DFT results

DFT-r2SCAN gives hexagonal Nb2Ni3Si in #194 a bulk modulus K of 223 GPa.

DFT-r2SCAN gives tetragonal SrCo2As2 in #139 a bulk modulus K of 74 GPa.

r2SCAN+U gives strontium hexaferrite (SrFe12O19) a bulk modulus K of 183 GPa.

r2SCAN+rVV10 predicts that 1T-Lu2CCl2 in P-3m1 has a bulk modulus K of 46 GPa.

DFT-r2SCAN predicts that EuTa4C2N3 in P63mc has a bulk modulus K of 279 GPa.

r2SCAN+rVV10 gives MoO3 in P21/c a bulk modulus K of 46 GPa.

r2SCAN+rVV10 gives Tl2PtS2 in Immm a bulk modulus K of 48 GPa.

DFT-r2SCAN gives rhombohedral LuY4Ag2Au3 in #166 a bulk modulus K of 87 GPa.

DFT-r2SCAN predicts that PdSeO4 in C2/c has a bulk modulus K of 21 GPa.

r2SCAN+rVV10 gives post-perovskite CaPtO3 a bulk modulus K of 176 GPa.

DFT-r2SCAN gives hexagonal TaVNi2Sn2 in #194 a bulk modulus K of 162 GPa.

DFT-r2SCAN gives tetragonal Cs2SrTa2O7 in #139 a bulk modulus K of 69 GPa.

DFT-r2SCAN predicts that trigonal KLaHf2S6 in #162 has a bulk modulus K of 23 GPa.

DFT-PBE predicts that tetragonal Zr2Nb7Ga in #123 has a bulk modulus K of 143 GPa.

DFT-r2SCAN gives cubic Lu3AuC in #221 a bulk modulus K of 101 GPa.

DFT-r2SCAN gives trigonal ZnSn2Sb2 in #164 a bulk modulus K of 36 GPa.

DFT-r2SCAN gives orthorhombic W2OsB2 in #65 (ISPIN = 1) a bulk modulus K of 360 GPa.

r2SCAN+rVV10 predicts that Ag2CdSnSe4 in Pmn21 (no spin) has a bulk modulus K of 50 GPa.

DFT-PBE gives trigonal Hf2N2S in #164 a bulk modulus K of 165 GPa.

r2SCAN+rVV10 gives orthorhombic AcB2Cl in #71 a bulk modulus K of 86 GPa.

DFT-r2SCAN predicts that GdNi5H3 in P31m has a bulk modulus K of 143 GPa.

DFT-r2SCAN gives trigonal Zr3Ta5V16 in #156 a bulk modulus K of 182 GPa.

r2SCAN+rVV10 gives monoclinic NaZnB2O4F in #4 a bulk modulus K of 64 GPa.

r2SCAN+rVV10 predicts that LiHoS2 in R-3m has a bulk modulus K of 55 GPa.

DFT-r2SCAN gives epsilon-Au3In a bulk modulus K of 126 GPa.

r2SCAN+U gives Co5Al3O12 in C2/m a bulk modulus K of 228 GPa.

r2SCAN+rVV10 predicts that Na2GeS3 in Cc has a bulk modulus K of 25 GPa.

DFT-r2SCAN gives FeBe3 in P63/mmc a bulk modulus K of 149 GPa.

r2SCAN+rVV10 gives tetragonal TlCu4Br5 in #115 a bulk modulus K of 45 GPa.

DFT-r2SCAN predicts that orthorhombic Re2NiOs in #40 has a bulk modulus K of 369 GPa.

DFT-r2SCAN gives YMgZn in P-62m a bulk modulus K of 59 GPa.

r2SCAN+rVV10 predicts that rhombohedral Lu3Zn2P3S2 in #160 (ISPIN = 1) has a bulk modulus K of 87 GPa.